DFT results

Within r²SCAN+rVV10, the AlTi4N3 (0001) (P63/mmc)/BAsO4 (100) (I-4) interface is found to have a shortest nearest-neighbour distance across the interface of 1.91 Å and an interface dipole barrier of -1.71 eV. the Ag (100) (Fm-3m)/Ba2PbO4 (001) (I4/mmm) interface was studied in r²SCAN+rVV10, where its shortest nearest-neighbour distance across the interface equals 2.38 Å and its interface dipole barrier equals 1.90 eV. the HoTe (100) (Fm-3m)/BaZrO3 (100) (Pm-3m) interface was studied in r²SCAN+rVV10, where its shortest nearest-neighbour distance across the interface equals 2.47 Å and its interface dipole barrier equals 1.65 eV. Within r²SCAN+rVV10, Fm-3m Au(100) on P-62m SrAs(10-10), fit 2 is found to have a shortest nearest-neighbour distance across the interface of 2.54 Å and an interface dipole barrier of 2.39 eV. the ScB2 (10-11) (P6/mmm)/ZnWO4 (010) (P2/c) interface was studied in r²SCAN+rVV10, where its shortest nearest-neighbour distance across the interface equals 1.43 Å and its interface dipole barrier equals -0.168 eV. the WC (10-10) (P-6m2)/KYS2 (0001) (R-3m) interface was studied in r²SCAN+rVV10, where its shortest nearest-neighbour distance across the interface equals 2.96 Å and its interface dipole barrier equals 3.29 eV. Within r²SCAN+rVV10, the Pt (111) (Fm-3m)/RbAgO (110) (I4/mmm) interface is found to have a shortest nearest-neighbour distance across the interface of 2.28 Å and an interface dipole barrier of 3.51 eV. P63/mmc Pt2B(0001) on Cm ScAl3N4(010) [wurtzite (11-20)], fit 2 was studied in r²SCAN+rVV10, where its shortest nearest-neighbour distance across the interface equals 2.07 Å and its interface dipole barrier equals 1.73 eV. Im-3m Fe(110) on P63/mmc Cr2AlC(0001) was studied in r²SCAN+rVV10, where its shortest nearest-neighbour distance across the interface equals 2.32 Å. Within r²SCAN+rVV10, Fm-3m ZrN(100) on C2/m Lu2Si2O7(010), fit 2 is found to have a shortest nearest-neighbour distance across the interface of 2.26 Å and an interface dipole barrier of 0.874 eV. the V3B2 (100) (P4/mbm)/CdZnTe2 (100) (P-4m2) [zincblende (110)] interface was studied in r²SCAN+rVV10, where its shortest nearest-neighbour distance across the interface equals 2.12 Å and its interface dipole barrier equals -0.0553 eV. Within r²SCAN+rVV10, the La (0001) (P63/mmc)/ZnSiO3 (110) (C2/c) interface is found to have a shortest nearest-neighbour distance across the interface of 2.43 Å and an interface dipole barrier of -1.71 eV. the CuS2 (100) (Pa-3)/MgO (100) (Fm-3m) interface was studied in r²SCAN+rVV10, where its shortest nearest-neighbour distance across the interface equals 2.79 Å and its interface dipole barrier equals 0.220 eV. Within r²SCAN+rVV10, the TiN (100) (Fm-3m)/BeO2H2 (011) (P212121) interface is found to have a shortest nearest-neighbour distance across the interface of 2.18 Å and an interface dipole barrier of 1.27 eV. the Ge (111) (Fd-3m)/Si (111) (Fd-3m) interface was studied in r²SCAN+rVV10, where its shortest nearest-neighbour distance across the interface equals 2.39 Å. Within r²SCAN+rVV10, Pmmn Ag3Sn(100) on Fm-3m BaF2(111) is found to have a shortest nearest-neighbour distance across the interface of 2.31 Å and an interface dipole barrier of 0.968 eV.